Calculated properties

r²SCAN + spin-orbit coupling gives KBaYBr6 [P-31c] a valence-band spin splitting of 0.00 meV, a linear-in-k valence-band spin-splitting parameter of 0.00 eV Å, a SOC-induced conduction-band spin splitting of 0.00 meV and a k-linear conduction-band spin-splitting coefficient of 0.00 eV Å.
r²SCAN + spin-orbit coupling predicts that barium stannate trihydrate [P2₁/c, no. 14] has a valence-band spin splitting of 0.00 meV, a linear-in-k valence-band spin-splitting parameter of 0.00 eV Å, a SOC-induced conduction-band spin splitting of 0.00 meV and a k-linear conduction-band spin-splitting coefficient of 0.00 eV Å.